First-principles data

r²SCAN gives substitutional Rh on the Mo site in A15 Mo3Ge (1 of 24 replaced) a near-Fermi-level density of states (DOS, window half-width ≈ 0.4 eV) of 0.534 states/eV per atom.
r2SCAN+rVV10 predicts that a neutral N-on-P antisite in InB4N4P in R3m (40 atoms per supercell) has a near-Fermi-level density of states (DOS, window half-width ≈ 0.4 eV) of 0.119 states/eV per atom.